Calculated properties

Q: What does r²SCAN+rVV10 give for PbCeAg2Br8 (P-1)?
A: The energy spacing of the two uppermost valence bands is 0.22 eV.

Q: What does r2SCAN give for SrMg₂Ga₂N₄ (Cm, no. 8)?
A: The energy spacing of the two uppermost valence bands is 0.01 eV.

Q: What does r²SCAN+rVV10 give for C₁₁H₁₇N₃O₄S (P-1, no. 2)?
A: The energy spacing of the two uppermost valence bands is 0.01 eV.

Task: estimate the r²SCAN+rVV10 result for BaSrS₂ (P4/mmm, no. 123).
Answer: energy spacing of the two uppermost valence bands 0.00 eV